A neutral missing zinc atom (site 2 of 3) in γ-Co2Zn11 (26-site supercell, μ_Zn at the Zn-rich limit) was studied in PBE (remark: doubtful: it includes the strain energy of another functional's geometry), where its formation energy equals 0.41 eV.

Within PBE+D3(BJ), neutral antisite tungsten on the molybdenum sublattice (site 3 of 3) in Mo3WS5Se3 (P3m1) (relative to the pure elements, supercell of 36 atoms) is found to have a formation energy of 0.25 eV.

A neutral missing palladium atom in PdNiSi2 (P2_1/m) (relative to the pure elements, supercell of 32 atoms) was studied in PBE, where its formation energy equals 2.18 eV.

A neutral native hydrogen interstitial in LuSH (P4/nmm) (relative to the pure elements, supercell of 24 atoms) was studied in RPBE (remark: doubtful: it includes the strain energy of another functional's geometry), where its formation energy equals 2.26 eV.

Within PBEsol, a neutral missing aluminum atom in AlGaO3 (R32) (relative to the pure elements, supercell of 40 atoms) is found to have a formation energy of 12.22 eV.

A neutral Ti vacancy (6-fold site) in Ti3C2Si (P63/mmc) (48-atom cell, from the pure elements) was studied in PBEsol, where its formation energy equals 7.82 eV.

Within PBEsol, a neutral missing tungsten atom in WMo2Si6 (C222) (relative to the pure elements, supercell of 36 atoms) is found to have a formation energy of 2.68 eV.

A neutral missing nitrogen atom (site 1 of 6) in Y3Sc2AlN6 (P3m1) (relative to the pure elements, supercell of 36 atoms) was studied in MACE-MPA-0 (machine-learned potential), where its formation energy equals 2.20 eV.